| formula | symmetry | system | theory | result |
|---|---|---|---|---|
| cotunnite HfO2 | Pnma | Lu substituting for Hf, 1 in 8 | r2SCAN+rVV10 | substitution energy 2.47 eV |
| monoclinic In$_4$GaPSb$_4$ | Cm, monoclinic | - | HSE | calculated widest gap near the Fermi level 0.326 eV; calculated gap between filled and empty levels 0.326 eV |